1. Co/Si-terminated CoSi(100) slab with Ge substituted for one of its top-layer Si atoms: r2SCAN+rVV10 on rescaled rev-vdW-DF2 geometries (remark: the same calculation in rev-vdW-DF2 missed its lab check on pure metals; the slab may have a lower magnetic state) energy change on moving the impurity to this site from an equivalent site 4.4 Å below the surface -0.76 eV
2. copper (Fm-3m), phosphorus on a copper site at a coherent twin boundary (CTB) on (111): PBEsol on r2SCAN geometries (remark: not checked against measurements) segregation energy at the site closest to the fault plane (negative = bound) -0.081 eV
3. Ru (P63/mmc), Ni on Ru's site at the I2 stacking fault on (0001): PBEsol on r2SCAN geometries (remark: not checked against measurements) segregation energy at the site closest to the fault plane (negative = bound) -0.207 eV